First-principles data

formula  space group  case  theory  remark  result
AgSn  Cmcm  -  HISS  -  calculated band gap 0.00 eV
RbAgAu₂Se₂  C2/m  -  DFT-r2SCAN  -  lowest optical phonon at the zone centre (negative if imaginary) 39.80 cm⁻¹; mean electronic relative permittivity 5.495; long-wavelength refractive index (mean over directions) 2.344
In₄AlP₄As  I4̄m2  -  SCAN+rVV10  -  volume 24.7 Å³ per atom
TaWSe3Te  P3m1  +3% shear strain between [0001] and [1-100]  r²SCAN+D3(BJ)  without LO-TO splitting  top optical phonon 294 cm⁻¹
MgTa₂Sn  P4/mmm  -  DFT-PBEsol  -  density of states within about 0.2 eV of the Fermi level 0.404 states/eV per atom; mean Fermi velocity 4.601 10⁵ m/s; elastic constant C11 166.7 GPa; elastic constant C12 176.2 GPa; elastic constant C13 86.31 GPa; elastic constant C33 216.2 GPa
LaYCu₄  F4̄3m  on the lattice of LaYRu4  DFT-PBEsol  -  mean distance to the nearest neighbour 2.794 Å; mean distance from the Cu site to its 6 nearest neighbours 2.664 Å
ScRh3B2  P6/mmm  -  AM05  -  density of states within about 0.4 eV of the Fermi level 0.454 states/eV per atom
ScInAl2O6  P-3m1  at 12 GPa  DFT-HSE06  -  calculated smallest direct gap 5.303 eV